Calculated properties

Crystal	System	Theory	Remark	Mixing energy relative to isostructural PdTa2S3Se3 and PdTa2S3Te3 sheets [meV/atom]
PdTa2S3TeSe2	sheet	PBEsol	doubtful: it includes the strain energy of another functional's geometry	6.587